r²SCAN predicts that Ta on Ga's site in β-Ga2O3 [C2/m] (charge +2, on the Ga site with 6 O at 1.94 to 2.07 Å) has a q_Bader(Ga) averaged over 4 atoms 3.4 Å from the defect center of 1.92 e. r²SCAN gives interstitial Cu in zinc-blende GaAs [F-43m] (charge +1, atom: Ga with 4 As at 2.44 to 2.50 Å and 1 Cu at 2.87 Å, 2.9 Å from the defect) a Ga Bader charge q (ground state) of 0.66 e and a Bader charge difference Δq of Ga (defective minus pristine crystal) of -0.01 e.